Simulation summary

We ran r2SCAN on PtCoSi2 (space group Pmc2_1) (shear strain of +1.12% between the [100] and [010] directions) and found that its calculated bandgap is 0.00 eV.
We ran PBEsol on CdSrF4 (space group R-3m) (at a pressure of 8 GPa) and found that its frequency of the lowest Γ-point optical mode (negative values denote imaginary frequencies) is 85.89 cm^-1, its average electronic part of the relative permittivity is 2.582, its orientationally averaged refractive index in the long-wavelength limit is 1.607 and its signed birefringence (nε − nω) is -0.010.
We ran SevenNet-0 (machine-learned potential) on TaYLi4O6 (space group C2) (+0.8% strain applied along the [100] axis) and found that its average volume per atom is 10.6 Å3/atom.
We ran PBE+D3 on CdCl2 (space group Fm-3m) (remark: doubtful: it includes the strain energy of another functional's geometry) and found that its relative energy vs. the R-3m polymorph is 213.6 meV per atom.
Measurements on unstrained AlScO3 (perovskite, Pnma) find a density of 4.28 g/cm³. When AlScO3 (space group R32) (+1.2% strain applied along the [0001] axis) is calculated with PBE, the lattice parameter a is 5.094 angstrom, the c-axis lattice parameter is 13.89 angstrom, the mass per unit volume is 3.829 g/cm3, the mean nearest-neighbour (NN) spacing is 1.979 angstrom, the distance from scandium to the closest atom in its first coordination shell is 2.029 angstrom and the distance from scandium to the furthest atom in its first coordination sphere is 2.217 angstrom.
When NbAs (space group P-6m2) is calculated with RPBE, the mean density of states in a window of roughly ±0.2 eV centred on EF is 0.195 states/eV per atom.
We ran PBEsol on AgNb (space group P4/nmm) and found that its mean density of states in a window of roughly ±0.2 eV centred on EF is 0.806 states/eV per atom and its average Fermi velocity is 3.932 10⁵ m/s.
When ordered Sc0.4In0.2Al0.4N (space group R-3m) (+4.5% biaxial strain parallel to (0001)) is calculated with PBEsol, the directionally averaged hole effective mass (harmonic mean) is 0.612 mₑ, the E_strained − E_unstrained is 60.93 meV per atom and the average in-plane stress (σxx + σyy)/2 (tensile > 0) is 19.64 GPa.
We ran MS2 on NbTaScLaO8 (space group P2) (remark: doubtful) and found that its directionally averaged hole effective mass (harmonic mean) is 2.164 mₑ.
When NiTiHf2Si8 (space group Pm) is calculated with PET-OMat-S (machine-learned potential), the frequency of the lowest Γ-point optical mode (negative values denote imaginary frequencies) is 93.33 cm^-1.
We ran PBE on PbCo2CO (space group Fmmm) (on the lattice of BaCo2CO) and found that its mean density of states in a window of roughly ±0.2 eV centred on EF is 0.519 states/eV per atom, its spin polarization near EF is -2.40 % and its largest atomic spin magnetic moment is 0.153 Bohr magnetons.
We ran PBEsol on PbBi2SnO6 (space group P4/mmm) (at 1.5 GPa) and found that its mean density of states in a window of roughly ±0.2 eV centred on EF is 0.153 states/eV per atom.
When GeSi3O8 (space group C2/m) (+0.5% biaxial strain in the (100) plane) is calculated with HSE06@PBE, the calculated direct gap Eg,dir is 5.814 eV.
When CuCo (space group Pm-3m) is calculated with PW91, the net magnetization is 0.73 μB/atom.
We ran WC on VTiO4 (space group P-42_1m) (-2% strain applied along the [001] axis) and found that its net magnetization is 0.16 μB/atom.
In experiments on PbTe (Fm-3m), the smallest direct gap is 0.32 eV (rocksalt, 300 K, direct). We ran PBE on rock-salt PbTe and found that its calculated direct gap Eg,dir is 0.828 eV.